Computed values

Crystal & Case & Method & Remark & Initial-state σ(ΔE$_{B}$) of In 1s across atoms [eV] & Lowest initial-state In 1s core-level shift (CLS) with respect to the mean binding energy [eV] & Highest initial-state In 1s binding energy minus the mean for the same atoms [eV] \\
\hline
reduced-density amorphous InGaZnO$_{4}$ (ρ = 4.75 g cm⁻³) & 24 In atoms, defect-free, melt-quenched sample 1 & r2SCAN meta-GGA & not checked against measurements; a learned potential made the glass & 0.27 & -0.42 & 0.53 \\